According to ωB97M-V/SMD//B3LYP-D4, the OH⁻-induced splitting of the Si–Si linkage in SiH2(SiH3)-SiH3 (a molecular model of silicon) in water with N(CH3)4⁺ present (3 extra explicit H2O, [preassociated etchant] = 1 M, associative mechanism) (remark: this method missed its lab check; in ωB97M-V/SMD it lies below a neighboring minimum, so is no barrier from that side) has a free energy of the third activated complex (H transfer) relative to the sum of the individual reactant free energies at 25 °C of 26.0 kJ/mol.